Computed values

Cr3Nb2Si [R-3m]; r2SCAN; reflectivity at 450 nm: 57 %; reflectivity at 550 nm: 59 %; reflectivity at 633 nm: 60 %; reflectivity at 650 nm: 61 %
ZrZn2Ga [P4/mmm]; r2SCAN; principal component of the electric field gradient at the zirconium site: 0.53 ×10²¹ V/m²; η of the EFG at Zr: 0.00; magnitude of the Zr quadrupole coupling constant: 2.24 MHz; highest-frequency Zr NQR line: 0.671 MHz; principal component of the electric field gradient at the zinc site: 4.87 ×10²¹ V/m²; η of the EFG at Zn: 0.19
Zr5Te6 [P-3m1]; r2SCAN+rVV10; n(Zr 4d) per atom summed over filled states: 3.2; occupied Zr 4d band center relative to the Fermi level: -2.49 eV; n(Te 5s) per atom summed over filled states: 1.7; occupied Te 5s band center relative to the Fermi level: -12.17 eV; n(Te 5p) per atom summed over filled states: 4.3; occupied Te 5p band center relative to the Fermi level: -3.90 eV
PtSeBr2 [P-1]; r2SCAN+rVV10; n(Pt 5d) per atom summed over filled states: 8.7; centre of gravity of the occupied Pt 5d states with respect to the top of the valence band: -2.35 eV; n(Se 4p) per atom summed over filled states: 3.9; centre of gravity of the occupied Se 4p states with respect to the top of the valence band: -3.94 eV; n(Br 4p) per atom summed over filled states: 5.2; centre of gravity of the occupied Br 4p states with respect to the top of the valence band: -2.42 eV
ZnRbSbCl6 [P312]; r2SCAN+rVV10 shifted to the HSE06 gap; energy at which direct absorption first reaches 1 per micrometre: 4.31 eV; theoretical energy difference ΔE (absorption onset minus band gap): 0.08 eV; energy at which direct absorption first reaches 10 per micrometre: 4.37 eV; direct optical absorption coefficient α at λ = 589 nm: 0.00 per μm; ideal solar cell efficiency η (thickness L = 0.5 μm, direct absorption): 0.0 %
Al12NiSc4 [Im-3m]; r2SCAN; elastic shear modulus: 73.6 GPa; elastic modulus: 176 GPa; Poisson's ratio σ: 0.20; ρ_calc: 3.27 g/cm^3; inverse volume compressibility: 97.5 GPa; universal anisotropic index: 0.00
Rb2HgZn2Cl6 [P-1]; r2SCAN+rVV10; principal component of the electric field gradient at the rubidium site: 1.45 ×10²¹ V/m²; η of the EFG at Rb: 0.98; magnitude of the Rb quadrupole coupling constant: 4.67 MHz; highest-frequency Rb NQR line: 2.69 MHz; principal component of the electric field gradient at the zinc site: -6.61 ×10²¹ V/m²; η of the EFG at Zn: 0.77
Cu3SrSe3 [R-3]; r2SCAN (remark: metallic, and in good metals electrons carry most of the heat); B/G: 2.59; longitudinal sound velocity: 3.80 km s⁻¹; shear wave velocity: 1.92 km s⁻¹; average acoustic velocity: 2.15 km s⁻¹; θ_Debye: 230 K; amorphous limit of the lattice thermal conductivity: 0.55 W/(m K)